{"formula": "HfZrBiSb", "sg": "P6̄m2", "xc": "r2SCAN+rVV10", "bulk modulus [GPa]": 99}
{"formula": "Sc₂Mg₅Al", "sg": "Amm2", "xc": "r²SCAN", "bulk modulus [GPa]": 52}